{"formula": "reactant complex of the gas-phase protolysis Rh(acac)(cod) + HI → Rh(cod)I + Hacac", "case": "singlet; Hacac: acetylacetone (enol), acac: acetylacetonate, cod: 1,5-cyclooctadiene", "xc": "PBE0-D3(BJ)//ωB97X-D3(BJ)", "remark": "not checked against measurements", "H − H(separated reactants) at 298 K [kJ mol⁻¹]": -46.6}
{"formula": "F–Os pair (neutral atoms, isolated)", "case": "lowest electronic state found, relative to the separate atoms", "xc": "scalar-relativistic ωB97M-V", "remark": "not checked against measurements", "interatomic potential at 0.5 Å [eV]": 1002.2, "interatomic potential at 0.6 Å [eV]": 540.8, "interatomic potential at 0.7 Å [eV]": 298.0}
{"formula": "interstitial O in amorphous In-Ga-Zn oxide (In:Ga:Zn = 1:3:6)", "case": "Fermi level at the conduction band minimum, against ½O2", "xc": "HSE06 (relaxed in HSE06)", "remark": "a learned potential made the glass; not checked against measurements, and a related check on crystals missed", "site-to-site variation (standard deviation) of ΔHf for the defect with charge 0 [eV]": 0.23, "site-to-site variation (standard deviation) of ΔHf for the defect with charge -1 [eV]": 0.25, "site-to-site variation (standard deviation) of ΔHf for the defect with charge -2 [eV]": 0.31}
{"formula": "O vacancy near the SiO2/polar-Al0.25Ga0.75N interfaces", "case": "1.0 Å into the amorphous SiO2 from interface 1, the metal face, (0001), of Al0.25Ga0.75N against SiO2, total charge 0, reaction: the O vacancy + H2 → 2 H on its cations", "xc": "r2SCAN + harmonic transition-state theory", "remark": "one path at one site in one model; only H's modes are counted; no tunnelling; not checked against measurements", "hydrogen-to-deuterium isotope effect on the backward reaction rate at 125 °C": 2.1, "hydrogen-to-deuterium isotope effect on the backward reaction rate at 400 °C": 1.7}